DFT results

Task: estimate the GGA-PBEsol result for molybdenum digermanide [P6_222, No. 180] (ε_biax = +0.75% in the (0001) plane).
Answer: energy relative to the unstrained structure 1.653 meV atom⁻¹ and mean in-plane normal stress in the tension-positive convention 2.345 GPa

Q: What does GFN1-xTB (tight binding) give for alpha-Ga2O3 [R-3c] (+6.75% shear strain between [11-20] and [1-100])?
A: The energy relative to the unstrained structure is 7.188 meV atom⁻¹ and the shear stress τ is 3.289 GPa.

Q: What does EAM (force field) give for Fe3Co4Ni5 [Pmm2, No. 25] (+1.5% biaxial (001) strain at constant perpendicular cell length)?
A: The energy relative to the unstrained structure is 5.085 meV atom⁻¹ and the mean in-plane normal stress in the tension-positive convention is 4.654 GPa.

Q: What does PET-OMat-S (machine-learned potential) give for LiMgFeO3 [Imm2, No. 44] (-0.75% axial strain in the [001] direction)?
A: The energy relative to the unstrained structure is 0.360 meV atom⁻¹ and the uniaxial stress (tension positive) is -1.616 GPa.

Q: What does PET-OMat-S (machine-learned potential) give for ZnTe [P63mc] (+2% biaxial strain in the (0001) plane)?
A: The energy relative to the unstrained structure is 6.321 meV atom⁻¹ and the mean in-plane normal stress in the tension-positive convention is 1.698 GPa.

Task: estimate the PET-MAD-S 1.6 (machine-learned potential) result for Ta5Ga3 [I4/mcm] (+0.8% biaxial strain in the (110) plane).
Answer: energy relative to the unstrained structure 2.066 meV atom⁻¹ and mean in-plane normal stress in the tension-positive convention 2.471 GPa

Task: estimate the PET-OMAD-S (machine-learned potential) result for AgBi2S3Cl [P2_1/m, No. 11] (ε_biax = +1% in the (001) plane).
Answer: energy relative to the unstrained structure 0.777 meV atom⁻¹ and mean in-plane normal stress in the tension-positive convention 0.535 GPa

Q: What does EAM (force field) give for hcp Ru [P63/mmc] (-1.5% uniaxial strain along [11-20])?
A: The energy relative to the unstrained structure is 4.445 meV atom⁻¹ and the uniaxial stress (tension positive) is -6.832 GPa.